When the (4-1-32) surface of Ba12MgAu7 (space group R-3) is calculated with r²SCAN, the work function is 2.40 eV. We ran r²SCAN on an ordered Mg0.5Hg0.5Se(102) slab (space group I-42d, tetragonal) and found that its specific surface energy is 0.35 J m-2. When ordered In0.5Ga1.5O3 (space group P-1, triclinic) is calculated with r2SCAN+rVV10, the net spin moment is 0.00 μ_B/atom. We ran r2SCAN+rVV10 on a Tm2PbTe(001) slab (space group I41/amd, tetragonal) and found that its work function is 3.99 eV.